compound & space group & theory & result \\
\hline
Ba2PdMoO6 & Fm-3m & DFT-PBE & magnetic moment 0.0 μB per atom \\
CrU$_2$N$_2$ & I4/mmm, no. 139 & DFT (r2SCAN) & theoretical density 12.19 g/cm^3; cohesive energy 5.88 eV/atom; DOS at the Fermi level 0.848 per eV per atom \\